First-principles data

r2SCAN+rVV10 run on K2ZnSe2 in Ibam finished: crystal density = 3.49 g cm⁻³, decomposition energy ΔEd (compound minus competing phases) = -46 meV/atom, cohesive energy per atom = 3.01 eV per atom